Calculated properties

formula	symmetry	functional	result
Mg2CaTeO6	R3	DFT (r2SCAN)	atomic volume 11.7 Å^3/atom
TiNi10B3	Fm-3m	DFT (r2SCAN)	intensity reflection coefficient at 450 nm 53 %; intensity reflection coefficient at 550 nm 58 %; intensity reflection coefficient at 633 nm 63 %; intensity reflection coefficient at 650 nm 63 %